formula & space group & case & functional & remark & result \\
\hline
Na3Tm2InSe6 & C2/m & interstitial H & HSE06 & 4f levels left out & (+/−) charge transition level above the VBM 1.73 eV; (+/−) charge transition level below the CBM 0.48 eV \\
wurtzite-derived magnesium germanium nitride & - & aluminum dopant on a germanium site & r2SCAN with HSE06 band edges & further charges may be stable & emission FWHM at 300 K for electron capture in charge state 0 0.50 eV \\
(1 0 1) intermetallic TaNb$_{2}$Ir surface & P4$_{2}$/mmc & terminated by 2 Nb over TaNb & r2SCAN & - & work function Φ 4.02 eV \\
zirconium germanide (Zr$_{3}$Ge) & P4$_{2}$/n & neutral germanium vacancy, Ge-rich & r2SCAN & - & energy of formation 4.11 eV \\
Ge$_{3}$TeSe$_{2}$ & P3m1 & gallium dopant on a germanium site, site 1c at 2/3 1/3 0.68 & HSE06 & - & (0/−) charge transition level above the VBM 0.00 eV; (0/−) charge transition level below the CBM 0.69 eV \\
Mg$_{3}$P$_{2}$ (magnesium phosphide) & Ia$\bar{3}$ & nickel dopant on a magnesium site & r2SCAN with HSE06 band edges & further charges may be stable & (+/0) charge transition level above the VBM 0.58 eV; (+/0) charge transition level below the CBM 1.66 eV; (0/−) charge transition level above the VBM 1.67 eV; (0/−) charge transition level below the CBM 0.58 eV \\
double perovskite NaCa$_{2}$IO$_{6}$ & - & chlorine dopant on an oxygen site, site 4e at 0.26 0.73 0.43 & r2SCAN with HSE06 band edges & - & number of unpaired electrons per defect of charge +1 0.00; number of unpaired electrons per defect of charge 0 1; number of unpaired electrons per defect of charge -1 0.00 \\
BaSiF6 & R-3m & As on Si's site, in the growth that favours it most & r2SCAN with HSE06 band edges & further charges may be stable & formation energy with the Fermi level at midgap 0.64 eV \\
(10$\bar{1}$1) rhombohedral antimony surface & - & terminated by Sb over Sb & r2SCAN+rVV10 & - & scalar surface stress ½ Tr f (positive if tensile) 2.5 N/m \\
(3 1 0) Ca$_{5}$TeSe$_{4}$ surface & I4/m & terminated by Ca over Ca$_{3}$TeSe$_{4}$, from the bulk band edges & r2SCAN+rVV10 & - & conduction band minimum below the vacuum level 2.62 eV \\
(0 1 1) C$_{8}$H$_{6}$Br$_{2}$Cl$_{2}$CuN$_{4}$ surface & P2$_{1}$/c & terminated by Cl over N, half a layer of C$_{2}$H$_{2}$, C, Cl and C, from the bulk band edges & HSE06 & - & ionization potential (IP) 6.73 eV \\
zinc molybdenum oxide (Zn$_{3}$Mo$_{2}$O$_{9}$) & P2$_{1}$/m & chlorine dopant on an oxygen site, site 2e at 0.58 0.25 0.16 & r2SCAN with HSE06 band edges & further charges may be stable & number of unpaired electrons per defect of charge +1 0.00; number of unpaired electrons per defect of charge 0 1 \\
iron cobalt germanide (Fe$_{3}$Co$_{4}$Ge$_{2}$) & P$\bar{3}$m1 & (0001) surface plane, terminated by Co over Fe and Fe & r2SCAN & - & work function Φ 4.52 eV \\
rubidium thulium oxide (RbTmO$_{2}$) & R$\bar{3}$m & carbon dopant on an oxygen site & HSE06 & further charges may be stable; 4f levels left out & (4+/0) charge transition level above the VBM 2.32 eV; (4+/0) charge transition level below the CBM 2.84 eV; (0/−) charge transition level above the VBM 3.50 eV; (0/−) charge transition level below the CBM 1.66 eV; (−/2−) charge transition level above the VBM 4.23 eV; (−/2−) charge transition level below the CBM 0.93 eV \\
Ag2BeGeS4 & I-4 & Be on Ge's site & HSE06 & - & (+/0) charge transition level above the VBM 0.20 eV; (+/0) charge transition level below the CBM 2.46 eV; (0/−) charge transition level above the VBM 0.93 eV; (0/−) charge transition level below the CBM 1.73 eV; (−/2−) charge transition level above the VBM 0.93 eV; (−/2−) charge transition level below the CBM 1.73 eV \\
Ba3Nb2O2(PO4)4 & P-1 & interstitial Nb & HSE06 & - & (5+/4+) charge transition level above the VBM 1.84 eV; (5+/4+) charge transition level below the CBM 3.05 eV; (4+/3+) charge transition level above the VBM 2.45 eV; (4+/3+) charge transition level below the CBM 2.44 eV; (3+/2+) charge transition level above the VBM 2.97 eV; (3+/2+) charge transition level below the CBM 1.92 eV \\